Simulation summary

Task: estimate the r2SCAN ΔSCF on r2SCAN+rVV10 geometries result for a C atom (bonded to H, 2 C and Ru; one of 4 alike) of intact adsorbed tricarbonyl(1,3-cyclohexadiene)ruthenium on (-111)-oriented monoclinic ZrO2 after surface hydroxylation (4.5 × 10¹⁴ OH/cm² in bridging sites) (coverage 0.75 per nm²) (remark: not checked against measurements).
Answer: core-level C 1s binding-energy shift (relative to C bonded to H, 2 C and Ru in gaseous Ru(chd)(CO)3, a mean over 4 such atoms) -0.83 eV, initial-state part of the C 1s shift (relative to C bonded to H, 2 C and Ru in gaseous Ru(chd)(CO)3, a mean over 4 such atoms) 0.19 eV and final-state (screening) part of the C 1s shift (relative to C bonded to H, 2 C and Ru in gaseous Ru(chd)(CO)3, a mean over 4 such atoms) -1.02 eV

Q: What does r2SCAN ΔSCF on r2SCAN+rVV10 geometries give for a C atom (in C2H5; bonded to 3 H and C; one of 2 alike) of reacted AlEt3 (split into C2H5Al (on Pt) and 2 × C2H5 (on Pt)) on uncovered (111) face of platinum (coverage 0.94 per nm²) (remark: not checked against measurements; other products may be lower)?
A: The core-level C 1s binding-energy shift (relative to C bonded to 3 H and C in gaseous AlEt3, after adding the adsorbate-free surface's work function) is -0.93 eV, the initial-state part of the C 1s shift (relative to C bonded to 3 H and C in gaseous AlEt3, after adding the adsorbate-free surface's work function) is 1.31 eV and the final-state (screening) part of the C 1s shift (relative to C bonded to 3 H and C in gaseous AlEt3, after adding the adsorbate-free surface's work function) is -2.24 eV.

Task: estimate the HSE06 ΔSCF on r2SCAN+rVV10 geometries result for a C atom (bonded to 2 C and F; one of 2 alike) of intact adsorbed hexafluorobutadiene on bare (101) surface of anatase TiO2 (coverage 0.86 per nm²) (remark: not checked against measurements; at best metastable, as a reacted form is lower).
Answer: ΔEB(C 1s) relative to C(2 C, F) in gaseous C4F6 -0.61 eV

Q: What does r2SCAN ΔSCF on r2SCAN+rVV10 geometries give for a C atom (bonded to 3 H and Al; C-Al 1.96 Å) of intact adsorbed AlMe3 on bare monoclinic HfO2(-111) (coverage 0.76 per nm²) (remark: not checked against measurements)?
A: The C 1s core-level shift with respect to C bound to 3 H and Al in gaseous TMA is -1.45 eV, the initial-state contribution to the C 1s core-level shift relative to C bonded to 3 H and Al in gas-phase AlMe3 is -0.53 eV and the final-state (screening) contribution to the C 1s core-level shift relative to C bonded to 3 H and Al in gaseous AlMe3 is -0.92 eV.

Task: estimate the HSE06 ΔSCF on r2SCAN+rVV10 geometries result for a C atom (in C5H5Ni; bonded to H and 2 C; one of 3 alike) of the adsorbed product of the step N-H* + NiCp2 → N-Ni(C5H5)* + CpH on β-Si3N4(0001) slab terminated by 6.0 NH2 and 6.0 NH per square nanometer of surface (coverage 0.67 per nm²) (remark: not checked against measurements; the product may have lower forms).
Answer: C 1s chemical shift referenced to the carbon atom bonded to 4 H in the free CH4 molecule -3.64 eV

Task: estimate the r2SCAN ΔSCF result for C on S's site next to Cl on S's site in 2H-MoS2 [P63/mmc] (2H polytype, at the measured lattice, charge -1, atom: C with 3 Mo at 1.99 to 2.00 Å, part of the defect) (remark: such values missed their lab check).
Answer: C 1s core-level binding energy shift relative to substitutional C on the S site in charge state -2 0.59 eV, C 1s BE shift due to initial-state effects, relative to the C-on-S defect at q = -2 0.51 eV and core-hole screening contribution to the C 1s binding-energy shift with respect to substitutional C_S with charge -2 0.08 eV

Task: estimate the r2SCAN ΔSCF on r2SCAN+rVV10 geometries result for a C atom (bonded to 3 H and Si; one of 3 alike) of intact adsorbed SiMe3F on Ir(111), with a quarter layer of O in fcc hollows (2×2) (coverage 0.98 per nm²) (remark: not checked against measurements; the hole is probably overscreened in this small cell).
Answer: core-level C 1s binding-energy shift (relative to C bonded to 3 H and Si in gaseous SiMe3F, after adding the adsorbate-free surface's work function) -0.51 eV and final-state (screening) part of the C 1s shift (relative to C bonded to 3 H and Si in gaseous SiMe3F, after adding the adsorbate-free surface's work function) -1.37 eV

Q: What does all-electron r2SCAN ΔSCF on r2SCAN+rVV10 geometries give for a C atom (bonded to H and C; one of 2 alike) of gaseous acetylene (C2H2) (isolated molecule)?
A: The C 1s chemical shift referenced to the carbon atom bonded to 4 H in the free CH4 molecule is 0.53 eV.

Task: estimate the PBEsol ΔSCF on r2SCAN+rVV10 geometries result for a C atom (bonded to H and 2 C, and to Si of the surface) of intact adsorbed RuCp2 on TiSi2(001) (Strukturbericht C54, clean surface) (coverage 0.64 per nm²) (remark: not checked against measurements; the thin slab distorts; the surface is metastable, as it has a lower form; partly dissociated, with a bond stretched by over 18%; a bond of the surface opens).
Answer: C 1s CLS (reference: C bonded to H, 2 C and Ru in RuCp2 gas, adsorbate-free surface WF added) -2.08 eV

Task: estimate the r2SCAN ΔSCF on r2SCAN+rVV10 geometries result for a C atom (bonded to 3 H and N; one of 2 alike) of intact adsorbed HNMe2 on bare Si0.5Ge0.5(100), with buckled dimers (p(2×2)) (coverage 0.82 per nm²) (remark: not checked against measurements; one random arrangement of the alloy).
Answer: C 1s XPS chemical shift relative to C bonded to 3 H and N in gaseous dimethylamine (HNMe2) -0.05 eV, initial-state part of the C 1s shift (relative to C bonded to 3 H and N in gaseous HNMe2) 2.08 eV and final-state (screening) part of the C 1s shift (relative to C bonded to 3 H and N in gaseous HNMe2) -2.13 eV

Q: What does HSE06 ΔSCF give for a C atom (bonded to 3 Si at 1.75 to 1.78 Å; 2.9 Å from the defect's centre; 1.0 Å into the 4H-SiC from the interface) at a C vacancy (charge 0; 2.2 Å into the 4H-SiC from the interface) in a stack of SiO2 on a 4H-SiC(11-20) substrate (remark: atoms' shifts narrowly missed their lab check; one small model of the interface; atoms move off their sites)?
A: The XPS binding-energy shift of C 1s from the same atom's defect-free value is -3.84 eV.

Task: estimate the PBEsol ΔSCF on r2SCAN+rVV10 geometries result for a C atom (in C4H10InO3; bonded to 2 H, C and In) of the adsorbed product of the step O-InEt2* + O3 → O-InEt(OOOEt)* (earlier: InEt3 binds at O-H and loses Et as C2H6) on hydroxylated α-cristobalite SiO2(101) (single silanols, 4.9 OH/nm²) (coverage 0.61 per nm²) (remark: not checked against measurements; the product may have lower forms).
Answer: core-level C 1s binding-energy shift (relative to C bonded to 2 H, C and In in gaseous InEt3) 0.66 eV

Q: What does r2SCAN ΔSCF on r2SCAN+rVV10 geometries give for a C atom (in C2H6In; bonded to 3 H and In; one of 2 alike) of the adsorbed product of the step Ge-H* + InMe3 → Ge-InMe2* + CH4 on Ge(100)-(2×1) with the dangling bond of every dimer atom saturated by one H (coverage 0.78 per nm²) (remark: not checked against measurements; the product may have lower forms)?
A: The C 1s core-level shift relative to C bonded to 3 H and In in gas-phase InMe3 is -1.11 eV, the initial-state C 1s binding energy shift vs. C bonded to 3 H and In in gas-phase InMe3 is 0.62 eV and the ΔEFS, final-state part of the C 1s CLS referenced to C bound to 3 H and In in gaseous In(CH3)3 is -1.73 eV.

Q: What does PBEsol ΔSCF on r2SCAN+rVV10 geometries give for a C atom (in C6H5S; bonded to H and 2 C, and to O of the surface) of reacted PhSH (split into C6H5S (on O and Ru) and H (on Ru)) on Ru(0001) with a quarter monolayer of atomic oxygen adsorbed at hcp hollows in a (2×2) arrangement (coverage 0.99 per nm²) (remark: not checked against measurements; other products may be lower)?
A: The core-level C 1s binding-energy shift (relative to C bonded to H and 2 C in gaseous PhSH, C-C 1.39 to 1.40 Å, after adding the adsorbate-free surface's work function) is 0.64 eV.

Task: estimate the RPBE ΔSCF on r2SCAN+rVV10 geometries result for a C atom (in C8H13Pt; bonded to H, 2 C and Pt, and to Ta of the surface) of reacted Pt(MeCp)Me3 (split into C8H13Pt (on Ta) and CH3 (on Ta)) on bare Ta(110) (coverage 0.81 per nm²) (remark: not checked against measurements; other products may be lower).
Answer: core-level C 1s binding-energy shift (relative to C bonded to H, 2 C and Pt in gaseous Pt(MeCp)Me3, a mean over 2 such atoms, after adding the adsorbate-free surface's work function) -1.14 eV

Q: What does PBEsol ΔSCF on r2SCAN+rVV10 geometries give for a C atom (in C12H29N3Ta; bonded to N and 3 C) of the adsorbed product of the step O-H* + Ta(NtBu)(NEt2)3 → O-Ta(NtBu)(NEt2)2* + HNEt2 on hydroxylated α-Al2O3(0001) (15.3 bridging OH/nm²) (coverage 0.73 per nm²) (remark: not checked against measurements; the product may have lower forms)?
A: The core-level C 1s binding-energy shift (relative to C bonded to N and 3 C in gaseous Ta(NtBu)(NEt2)3) is -1.08 eV.

Task: estimate the RPBE ΔSCF on r2SCAN+rVV10 geometries result for a C atom (bonded to 3 H and Si; one of 2 alike) of intact adsorbed SiH2Me2 on uncovered (111) face of copper (coverage 1.14 per nm²) (remark: not checked against measurements).
Answer: core-level C 1s binding-energy shift (relative to C bonded to 3 H and Si in gaseous SiH2Me2, after adding the adsorbate-free surface's work function) -1.43 eV

Q: What does CCSD(T) with a fixed core hole on r2SCAN+rVV10 geometries give for a C atom (bonded to 3 H and F) of gaseous fluoromethane (CH3F) (isolated molecule)?
A: The C 1s chemical shift referenced to the carbon atom bonded to 4 H in the free CH4 molecule is 2.73 eV.

Task: estimate the r2SCAN ΔSCF on r2SCAN+rVV10 geometries result for a C atom (in C11H10Co2O5; bonded to O and Co, and to Co of the surface) of the adsorbed product of the step CCTBA → CO* + C11H10Co2O5* (CCTBA dissociates at its Co-C bond) on uncovered (0001) face of cobalt (coverage 1.19 per nm²) (remark: not checked against measurements; the product may have lower forms).
Answer: core-level C 1s binding-energy shift (relative to C bonded to O and Co in gaseous CCTBA, a mean over 6 such atoms, after adding the adsorbate-free surface's work function) -2.61 eV, initial-state part of the C 1s shift (relative to C bonded to O and Co in gaseous CCTBA, a mean over 6 such atoms, after adding the adsorbate-free surface's work function) 0.25 eV and final-state (screening) part of the C 1s shift (relative to C bonded to O and Co in gaseous CCTBA, a mean over 6 such atoms, after adding the adsorbate-free surface's work function) -2.86 eV

Task: estimate the HSE06 ΔSCF on r2SCAN+rVV10 geometries result for a C atom (in CHO2, which has no bond to the surface; bonded to H and 2 O) of reacted HCOOH (split into CHO2 (with no bond to the surface) and H (on N)) on GaN(0001) slab with a mixed top termination of 75% Ga–NH2 and 25% Ga–NH3 (coverage 0.95 per nm²) (remark: not checked against measurements; the slab has an unscreened polarization field; other products may be lower; less sure, as electrons probably drifted into a level that the hole pulls down).
Answer: C 1s BE relative to that of C coordinated to H and 2 O in HCOOH vapor -4.07 eV

Task: estimate the CCSD(T) with a fixed core hole on r2SCAN+rVV10 geometries result for a C atom (bonded to H, N and C; one of 2 alike) of gaseous pyridine (isolated molecule).
Answer: C 1s chemical shift referenced to the carbon atom bonded to 4 H in the free CH4 molecule 0.57 eV

Task: estimate the PBEsol ΔSCF on r2SCAN+rVV10 geometries result for a C atom (bonded to 2 H, O and C) of intact adsorbed EtOH on bare Cu2O(111) surface (coverage 0.81 per nm²) (remark: not checked against measurements; another termination may be more stable; the surface is metastable, as it has a lower form; includes a rearrangement of the slab; less sure, as electrons probably drifted into a level that the hole pulls down).
Answer: C 1s core-level shift (CLS) vs. gas-phase EtOH C bonded to 2 H, O and C -0.30 eV

Q: What does PBEsol ΔSCF on r2SCAN+rVV10 geometries give for a C atom (in C6H18HfN3; bonded to 3 H and N; one of 6 alike) of the adsorbed product of the step Hf(NMe2)4 → Hf(NMe2)3* + NMe2* on bare InP(110) surface (coverage 0.68 per nm²) (remark: not checked against measurements; the product may have lower forms)?
A: The C 1s core-level shift (CLS) vs. C bonded to 3 H and N in gas-phase TDMAH, averaged over 8 such atoms is -0.01 eV.

Q: What does r2SCAN ΔSCF on r2SCAN+rVV10 geometries give for a C atom (in C2H2F3O2; bonded to H, 2 O and C) of reacted CF3COOH (turned into C2H2F3O2 (with H from the slab, on Si)) on Si(111), with one H on each top Si atom (coverage 0.87 per nm²) (remark: not checked against measurements; other products may be lower)?
A: The C 1s binding energy shift relative to C bonded to 2 O and C in gas-phase CF3COOH is -3.16 eV, the initial-state contribution to the C 1s core-level shift relative to C bonded to 2 O and C in gas-phase CF3COOH is -0.97 eV and the C 1s final-state shift vs. C with 2 O and one C as nearest neighbors in CF3COOH vapor is -2.19 eV.

Task: estimate the PBEsol ΔSCF on r2SCAN+rVV10 geometries result for a C atom (in C6H7; bonded to 3 C, and to Al of the surface) of reacted Pt(MeCp)Me3 (split into C3H9Pt (on Al) and C6H7 (on Al)) on uncovered (111) face of aluminum (coverage 0.91 per nm²) (remark: not checked against measurements; other products may be lower; a charge-transfer final state, so the main line may lie higher).
Answer: core-level C 1s binding-energy shift (relative to C bonded to 3 C and Pt in gaseous Pt(MeCp)Me3, after adding the adsorbate-free surface's work function) -1.38 eV

Q: What does r2SCAN ΔSCF on r2SCAN+rVV10 geometries give for a C atom (bonded to H and 2 C, and to 2 W of the surface) of intact adsorbed ZrCp(NMe2)3 on bare W(110) (coverage 0.88 per nm²) (remark: not checked against measurements; partly dissociated, with a bond stretched by over 18%)?
A: The core-level C 1s binding-energy shift (relative to C bonded to H, 2 C and Zr in gaseous ZrCp(NMe2)3, after adding the adsorbate-free surface's work function) is -0.31 eV, the initial-state part of the C 1s shift (relative to C bonded to H, 2 C and Zr in gaseous ZrCp(NMe2)3, after adding the adsorbate-free surface's work function) is 2.34 eV and the final-state (screening) part of the C 1s shift (relative to C bonded to H, 2 C and Zr in gaseous ZrCp(NMe2)3, after adding the adsorbate-free surface's work function) is -2.65 eV.

Task: estimate the PBEsol ΔSCF on r2SCAN+rVV10 geometries result for a C atom (bonded to N and 3 C; one of 2 alike) of intact adsorbed W(NtBu)2(NMe2)2 on bare NiSi(010), in the setting Pnma, whose b is the shortest axis (coverage 0.44 per nm²) (remark: not checked against measurements; the thin slab distorts; the surface is metastable, as it has a lower form; partly dissociated, with a bond stretched by over 18%).
Answer: core-level C 1s binding-energy shift (relative to C bonded to N and 3 C in gaseous W(NtBu)2(NMe2)2, after adding the adsorbate-free surface's work function) -0.17 eV

Task: estimate the r2SCAN ΔSCF on r2SCAN+rVV10 geometries result for a C atom (bonded to 3 H and N; C-N 1.44 Å; one of 2 alike) of intact adsorbed Ti(NMe2)4 on bare RuAl(110) surface (coverage 1.00 per nm²) (remark: not checked against measurements).
Answer: core-level C 1s binding-energy shift (relative to C bonded to 3 H and N in gaseous Ti(NMe2)4, a mean over 8 such atoms, after adding the adsorbate-free surface's work function) -0.63 eV, initial-state part of the C 1s shift (relative to C bonded to 3 H and N in gaseous Ti(NMe2)4, a mean over 8 such atoms, after adding the adsorbate-free surface's work function) 1.89 eV and final-state (screening) part of the C 1s shift (relative to C bonded to 3 H and N in gaseous Ti(NMe2)4, a mean over 8 such atoms, after adding the adsorbate-free surface's work function) -2.52 eV

Task: estimate the PBEsol ΔSCF on r2SCAN+rVV10 geometries result for a C atom (bonded to 3 H and Si; one of 3 alike) of intact adsorbed SiMe3(OH) on uncovered (110) face of molybdenum (coverage 0.89 per nm²) (remark: not checked against measurements).
Answer: core-level C 1s binding-energy shift (relative to C bonded to 3 H and Si in gaseous SiMe3(OH), after adding the adsorbate-free surface's work function) -0.83 eV

Q: What does r2SCAN ΔSCF give for a complex of Sc incorporated on the Si sublattice and interstitial C (Sc_Si–C_i) in 4H-SiC [P6_3mc] (4H polytype, charge -1, on the Si site with 4 C at 1.88 to 1.89 Å and the C site with 4 Si at 1.89 Å, atom: C with 1 C at 1.35 Å, 1 Si at 1.72 Å and 1 Sc at 2.10 Å, part of the defect) (remark: such values missed their lab check; less sure, as charge may have moved towards the hole)?
A: The C 1s BE shift referenced to the mean over C sites in the pristine host is -0.38 eV and the core-hole screening component of the C 1s XPS chemical shift with respect to the mean over carbon sites in the defect-free crystal is -0.48 eV.

Q: What does HSE06 ΔSCF on r2SCAN+rVV10 geometries give for a C atom (in C2H6Al; bonded to 3 H and Al; C-Al 2.00 Å) of the adsorbed product of the step O-H* + AlMe3 → O-AlMe2* + CH4 on hydroxylated β-Ga2O3(010), with 5.8 terminal OH and 5.8 bridging OH per nm² (coverage 0.73 per nm²) (remark: not checked against measurements; the product may have lower forms)?
A: The C 1s core-level shift with respect to C bound to 3 H and Al in gaseous TMA is -1.78 eV.